First-principles data

Crystal  Symmetry  Method  Result  lab value
La3Se4  I-43d  vdW-DF2  unit-cell parameter a 9.397 Å  a = 9.048 Å (Th3P4 type)
rhombohedral B4C  R-3m  PBE0  theoretical energy band gap 3.2 eV  band gap = 2.1 eV (rhombohedral, 298 K, listed as direct)